{"compound": "BeTlBr3 (beryllium thallium bromide)", "space_group": "C2/m", "method": "r2SCAN+rVV10", "ΔEf [eV/atom]": -1.3}
{"compound": "Ti4Co5Ag intermetallic", "space_group": "P4/mmm", "method": "GGA-PBEsol", "ΔEf [eV/atom]": -0.3}